Calculated properties

ωB97M-V//ωB97X-D3(BJ) predicts that the gas-phase ion-pair formation e⁻ + ZnMe(OtBu) → ZnMe⁻ + OtBu⁺ (rearranged) + e⁻ (remark: not checked against measurements) has a minimum energy thermochemically required for the reaction at 0 K of 8.85 eV.